DFT results

r2SCAN+rVV10 gives an isolated Co adatom on Ru(0001) with 25% Pd in the top layer (remark: the added element's arrangement is assumed) a nearest Ru neighbor distance at the minimum-energy binding site of 2.41 Å, a vertical adatom height in the most favourable adsorption site, referenced to the clean surface's outermost atom of 1.58 Å, a Bader charge at the lowest-energy site of 0.22 e and an adatom local spin magnetic moment, magnitude, by Hirshfeld analysis at the energetically most favourable site of 2.18 μ_B.